First-principles data

rock salt columbium carbide | DFT (LDA) | N(E) within ~0.2 eV of E$_F$ 0.357 states/eV per atom | avg. Fermi velocity v$_F$ 8.241 10⁵ m/s
manganous sulfide (MnS) in R$\bar{3}$m | DFT (PBE) | highest spin magnetic moment among all atomic sites 4.039 μ_B; vs observed: MnS (α, Fm-3m): ordered moment = 5 μB (for Mn, 4.2 K)
SnSeS, sheet, +3% biaxial strain in its plane | DFT (LDA) | E$_{vac}$ − E$_{VBM}$ 6.5 eV
Ge$_9$Sn$_2$Si in Cm, +1.5% strain along the [001] axis, no transverse cell relaxation | PBE+D3(BJ) | calculated band gap E$_g$ 0.0 eV
ordered In$_{0.5}$Al$_{0.5}$As$_{0.5}$Sb$_{0.5}$ in P3m1, uniaxial strain ∥ [11$\bar{2}$0]: -3% | DFT (LDA) | strain averaged over the two transverse directions 0.800 %
TaPtTe$_4$ in P2/m | rev-vdW-DF2 | N(E) within ~0.2 eV of E$_F$ 0.600 states/eV per atom
Ga$_2$SbCl in P$\bar{6}$m2 | TPSS | calculated band gap E$_g$ 0.0 eV
Sr3CdF8 in Pm-3m | HSE06@PBE | calculated lowest direct band-gap energy E$_{dir}$ 6.968 eV
PtPdSi in F$\bar{4}$3m | MACE-MPA-0 (machine-learned potential) | C$_{11}$ 72.57 GPa | C$_{12}$ 154.5 GPa | C$_{44}$ -142.3 GPa
ordered Sc$_{0.125}$Ga$_{0.125}$Al$_{0.75}$N in C2/m, (100) in-plane biaxial strain of +1.5% | PET-OMat-S (machine-learned potential) | mean atomic volume 9 Å³/atom
ordered InSb$_{0.5}$As$_{0.5}$ in P$\bar{4}$m2 | DFT (PBEsol) | C$_{44}$ 29.32 GPa | Poisson's ratio (Hill) 0.300 | empirically predicted hardness H$_V$ 3.375 GPa | speed of sound (longitudinal, polycrystalline) 3.724 km/s | speed of sound (shear waves, polycrystal) 1.989 km/s | Debye temperature (elastic) 209.8 K
ordered InSb$_{0.25}$P$_{0.75}$ in P$\bar{4}$3m, fixed In$_4$SbAs$_3$ cell | DFT (LDA) | bulk modulus B$_0$ 43 GPa
PdPtGe$_2$ in P4mm, Pmm2 starting configuration | DFT (PBEsol) | mean atomic volume 16 Å³/atom
Y3Sc2InN6 in P2/m, +1.5% uniaxial strain along [100] | DFT (PBEsol) | mean atomic volume 13 Å³/atom
ordered AlP$_{0.5}$Sb$_{0.5}$ in P3m1 | DFT (PBEsol) (remark: without LO-TO splitting) | top zone-centre optical mode 411 cm^-1
ordered Hf$_{0.25}$Zr$_{0.75}$N in P$\bar{6}$m2, (0001) in-plane biaxial strain of -1.5% | DFT (PBEsol) | length of lattice vector a 3.107 Å | length of lattice vector c 10.94 Å | crystal density 9.231 g cm⁻³ | average nearest-neighbor distance 2.249 Å | shortest Hf–X distance (X in the first shell) 2.237 Å | longest center-to-vertex distance in the Hf coordination polyhedron 2.237 Å